First-principles data

## monoclinic Al7 N8 Sc1 (space group Cm), Pd interstitial (Pd_{i}), an ordered alloy
DFT (r2SCAN) results
Bader charge of the Pd atom (defect charge -2): -1.47 e

## cubic Al3 In1 P4 (space group P-43m), Pd-for-In substitution (Pd_{In}), an ordered alloy
DFT (r2SCAN) results
Bader charge of the Pd atom (defect charge +2): 0.03 e
Bader charge of the Pd atom (defect charge -2): -0.11 e

## YAG (YAG), Pd-for-Al substitution (Pd_{Al}), on the 16a site with 6 O neighbours at a mean 1.92 Å
DFT (r2SCAN) results
Bader charge of the Pd atom (defect charge +1): 1.56 e
Bader charge of the Pd atom (defect charge 0): 1.31 e
Bader charge of the Pd atom (defect charge -1): 1.04 e
Bader charge of the Pd atom (defect charge -2): 0.56 e
Bader charge of the Pd atom (defect charge -3): -0.11 e

## monoclinic arsenic triselenide (space group C2/m), Pd interstitial (Pd_{i})
r2SCAN+rVV10 results
Bader charge of the Pd atom (defect charge +2): 0.19 e
Bader charge of the Pd atom (defect charge 0): -0.03 e

## cubic Al8 As7 Sb1 (space group F-43m), Pd-for-Al substitution (Pd_{Al}), an ordered alloy, on the 16e site with 3 As + 1 Sb neighbours at a mean 2.49 Å
DFT (r2SCAN) results
remark: this charge state isn't settled
Bader charge of the Pd atom (defect charge -1): -0.25 e

## luzonite-type Ga3AlAs4, Pd-for-Al substitution (Pd_{Al}), an ordered alloy
DFT (r2SCAN) results
remark: this charge state isn't settled
Bader charge of the Pd atom (defect charge +1): -0.07 e
Bader charge of the Pd atom (defect charge 0): -0.08 e
Bader charge of the Pd atom (defect charge -1): -0.10 e